Simulation summary

RbAgTe [P63/mmc]
functional: r²SCAN+rVV10
mean on site force constant (Rb): 29 N/m
mean on site force constant (Ag): 53 N/m
mean on site force constant (Te): 81 N/m

InNbO3 [R-3]
functional: r²SCAN+rVV10
mean on site force constant (In): 44 N/m
mean on site force constant (Nb): 479 N/m
mean on site force constant (O): 200 N/m